Computed values

r2SCAN meta-GGA run on NiPd2Au (R-3m) finished: average Bader volume per Ni atom = 11.3 Å^3, average Bader volume per Pd atom = 15.5 Å^3, average Bader volume per Au atom = 17.0 Å^3
r2SCAN+U run on rhombohedral MnO3Zr (R-3) finished: average Bader volume per Mn atom = 10.4 Å^3, average Bader volume per Zr atom = 10.3 Å^3, average Bader volume per O atom = 13.7 Å^3
r2SCAN meta-GGA run on Mg6AgSn (P-6m2) finished: average Bader volume per Mg atom = 9.5 Å^3, average Bader volume per Ag atom = 54.9 Å^3, average Bader volume per Sn atom = 55.0 Å^3
r2SCAN meta-GGA run on orthorhombic CuNSc2 (Cmcm) finished: average Bader volume per Sc atom = 10.7 Å^3, average Bader volume per Cu atom = 21.5 Å^3, average Bader volume per N atom = 14.6 Å^3
r2SCAN+U run on tetragonal CoMg30O32V (P4/mmm) finished: average Bader volume per Mg atom = 4.5 Å^3, average Bader volume per Co atom = 8.8 Å^3, average Bader volume per V atom = 9.3 Å^3, average Bader volume per O atom = 13.9 Å^3
r2SCAN+rVV10 run on Ca2Sc2Bi2P (I4/mmm) finished: average Bader volume per Ca atom = 16.5 Å^3, average Bader volume per Sc atom = 12.4 Å^3, average Bader volume per Bi atom = 54.7 Å^3, average Bader volume per P atom = 28.2 Å^3
r2SCAN meta-GGA run on Y5In3Al (P63/mcm) finished: average Bader volume per Y atom = 18.9 Å^3, average Bader volume per In atom = 40.2 Å^3, average Bader volume per Al atom = 29.4 Å^3
r2SCAN+rVV10 run on orthorhombic As3Ge3Na (Pmc21) finished: average Bader volume per Na atom = 10.4 Å^3, average Bader volume per Ge atom = 22.2 Å^3, average Bader volume per As atom = 30.7 Å^3